InTeSe (space group C2/m) by HSE06 => calculated band-gap energy 0.0 eV
Ba8Cr7SbF40 (space group P1, no. 1) by r2SCAN+U => calculated band-gap energy 3.5 eV